Formula & System & Functional & Remark & Interatomic distance d_Al–O from the defect Al, averaged over 3 adjacent O atoms [Å] \\
\hline
bixbyite yttrium oxide & hafnium–aluminum complex (Hf$_{\mathrm{Y}}$–Al$_{\mathrm{Y}}$), q = +1, point group C1 & HSE06 at r2SCAN's lattice & the structure may be metastable in r2SCAN & 1.831 \\